First-principles data

RuPt (space group P4/mmm); PET-OMat-S (machine-learned potential); cell volume per atom 14.6 A^3/atom
tetragonal NiRhP (space group P4/nmm); BEEF-vdW; cell volume per atom 12.2 A^3/atom